DFT-LDA gives gold niobium fluoride (AuNbF6) (space group Fm-3m) (remark: doubtful: the cell is unstable against strain in DFT) an elastic constant C11 of 51.99 GPa, an elastic constant C12 of 38.86 GPa and an elastic constant C44 of -4.10 GPa. SCAN+rVV10 gives Mg3ZnO4 (space group Cmmm) (+2% biaxial strain in the (001) plane) a V/N of 9.5 A^3/atom. HSE06+D3(BJ) gives Hg4BrCl5I2 (space group Fmm2) (remark: doubtful: it relaxed to a cell whose proportions differ from the given one's by over 8%) a ΔE_f of -0.72 eV per atom. SCAN gives HfSn2SiO6 (space group R3) (remark: doubtful: it includes the strain energy of another functional's geometry) a ΔE_f of -2.51 eV per atom. r²SCAN gives chalcopyrite CdGeAs2 (-1.5% uniaxial strain parallel to [110]) a V/N of 25.1 A^3/atom. rVV10 predicts that tin scandium selenide (SnSc2Se4) (space group R-3m) has a calculated band gap E_g of 0.75 eV. LC-ωPBE gives TiBr2 (space group R3m) (on the lattice of TiCl2) a calculated band gap E_g of 4.92 eV. r²SCAN gives In2BNP2 (space group Cm) (-2.25% uniaxial strain parallel to [001]) an a of 11.88 Å, a unit cell dimension b of 3.629 Å, a length of lattice vector c of 5.176 Å, a density ρ of 5.154 g cm⁻³, a ⟨d_NN⟩ of 1.933 Å and a distance from indium to the closest atom in its first coordination shell of 2.202 Å. r²SCAN predicts that AlHf2SiGe (space group Imm2) has a ΔE_f of -0.60 eV per atom. r²SCAN predicts that palladium cadmium selenide (Pd5CdSe) (space group P4/mmm) has a phonon contribution to the basal-plane electrical resistivity at 300 K of 29.41 micro-ohm cm, a phonon-induced electrical resistivity in the c direction at 300 K of 21.74 micro-ohm cm, a λ_e-ph of 0.273 and a mean free path l_e of conduction electrons at 300 K of 11.97 nm. PET-OMat-S (machine-learned potential) gives calcium cadmium bismuth antimonide (Ca3Cd6BiSb2) (space group C2/m) a V/N of 26.2 A^3/atom. r²SCAN gives strontium gold antimonide (SrAuSb) (space group P-6m2) (-0.8% uniaxial strain parallel to [11-20]) a density of electronic states g(E) within roughly 0.2 eV on either side of the Fermi level of 0.152 states/eV per atom, an elastic strain energy of 0.614 meV/atom and a uniaxial stress (tension positive) of -0.832 GPa. PBEsol+SOC gives Cr2Ir intermetallic (space group Cmcm) a density of electronic states g(E) within roughly 0.2 eV on either side of the Fermi level of 1.214 states/eV per atom. N12 gives VTa2Mo intermetallic (space group P4/mmm) a density of electronic states g(E) within roughly 0.2 eV on either side of the Fermi level of 1.244 states/eV per atom, a mean Fermi speed of 4.468 10⁵ m/s, an elastic constant C11 of 346.7 GPa, an elastic constant C12 of 155.9 GPa, an elastic constant C13 of 149.1 GPa and an elastic constant C33 of 351.6 GPa. evGW0@r2SCAN predicts that cadmium chloride (CdCl3) (space group C2) has a calculated band gap E_g of 6.25 eV. DFT-LDA gives TaHf3C2N2 (space group P4/mmm) a V/N of 11.3 A^3/atom.